{"compound": "In2GaAl2As5", "space_group": "I-4m2", "system": "neutral As vacancy (next to 2 Ga and 2 In), 50-atom cell", "method": "LDA", "remark": "doubtful", "total magnetic moment per cell [Bohr magnetons]": 0.237, "maximum site-projected spin moment [Bohr magnetons]": 0.049}
{"compound": "MoS3Se5W3", "space_group": "P3m1", "system": "P replacing Se (site 1 of 5), 1 out of 15", "method": "LDA", "remark": "doubtful", "total magnetic moment per cell [Bohr magnetons]": 0.181, "maximum site-projected spin moment [Bohr magnetons]": 0.037}
{"compound": "Ge7Si4Sn3", "space_group": "R3", "system": "neutral vacant Si site (site 1 of 2), 28-atom simulation cell", "method": "revTPSS", "remark": "doubtful", "total magnetic moment per cell [Bohr magnetons]": 0.496, "maximum site-projected spin moment [Bohr magnetons]": 0.100}
{"compound": "Br5Cs2ITh", "space_group": "I4mm", "system": "Sr replacing Cs, 1 out of 8", "method": "PBEsol", "total magnetic moment per cell [Bohr magnetons]": 1, "maximum site-projected spin moment [Bohr magnetons]": 0.193}
{"compound": "K3VO8", "space_group": "I-42m", "system": "Ti substituting for V, 1 in 4", "method": "r2SCAN", "total magnetic moment per cell [Bohr magnetons]": 1, "maximum site-projected spin moment [Bohr magnetons]": 0.118}
{"compound": "KB2TaO6", "space_group": "Pmn21", "system": "P substituting for O (site 2 of 4), 1 in 24", "method": "r²SCAN+rVV10", "total magnetic moment per cell [Bohr magnetons]": 1, "maximum site-projected spin moment [Bohr magnetons]": 0.507}
{"compound": "Mn2CoAl", "space_group": "F-43m", "system": "Cd substituting for Mn (next to 4 Co and 4 Mn), 1 in 16", "method": "r2SCAN", "remark": "doubtful: the run may have ended in a false, metastable or unconverged electronic or spin state", "total magnetic moment per cell [Bohr magnetons]": 59, "maximum site-projected spin moment [Bohr magnetons]": 3.616}
{"compound": "CrMgS4Sc", "space_group": "Imma", "system": "neutral Sc-on-Mg antisite, 28-atom simulation cell", "method": "r2SCAN", "total magnetic moment per cell [Bohr magnetons]": 13, "maximum site-projected spin moment [Bohr magnetons]": 3.105}
{"compound": "Rb3NaRu2O8", "space_group": "P-3m1", "system": "neutral Ru vacancy, 42-atom cell", "method": "r2SCAN", "total magnetic moment per cell [Bohr magnetons]": 16}
{"compound": "2H-CuO2Y", "system": "Ta replacing Y, 25% Ta-doped", "method": "PBEsol", "remark": "doubtful", "total magnetic moment per cell [Bohr magnetons]": 0.469, "maximum site-projected spin moment [Bohr magnetons]": 0.195}
{"compound": "MgO8Sn2Zn3", "space_group": "C2/m", "system": "neutral vacant Zn site (6-fold site), 28-atom simulation cell", "method": "PBEsol", "total magnetic moment per cell [Bohr magnetons]": 2, "maximum site-projected spin moment [Bohr magnetons]": 0.214}
{"compound": "AsGa4PSb2", "space_group": "Amm2", "system": "neutral P interstitial, 32-atom simulation cell", "method": "PBEsol", "remark": "doubtful: the moment doesn't fit the electron count, so bands are partly filled on this k-mesh", "total magnetic moment per cell [Bohr magnetons]": 0.770, "maximum site-projected spin moment [Bohr magnetons]": 0.140}